DFT results

Q: What does rev-vdW-DF2//r²SCAN+rVV10 give for a neutral Ga atom on In's site in bare InP(111)A(2×2) slab (1.80 nm² supercell) (remark: r2SCAN+rVV10 missed its lab check)?
A: The surface segregation energy from the fifth atomic layer (negative if favorable) is 0.07 eV and the segregation energy E_seg in the third atomic layer relative to the fifth (negative if favourable) is -0.02 eV.